Computed values

When F-43m ZnTe(100) on F-43m InP(100), fit 2 is calculated with HSE06 (remark: this method missed its lab check), the conduction offset (film less substrate) is 1.30 eV.
When CdSe(110) (F-43m) deposited on GaSb(110) (F-43m) is calculated with HSE06 (remark: this method missed its lab check), the conduction offset (film less substrate) is -0.74 eV.
When TlBiTe2(10-14) (R-3m) deposited on SnF4(001) (I4/mmm) is calculated with r2SCAN+rVV10 with HSE06 band edges, the conduction offset (film less substrate) is 0.16 eV.
We ran r2SCAN+rVV10 with dielectric-dependent hybrid r2SCAN band edges on GaSb(110) (F-43m) deposited on ZnTe(110) (F-43m) (remark: this method missed its lab check) and found that its conduction offset (film less substrate) is -0.83 eV. Experimentally, the interface of GaSb with ZnTe has a conduction band offset of 1.25 eV (ZnTe's edge is the higher, (110) face, crystalline ZnTe on GaSb(110), photoemission).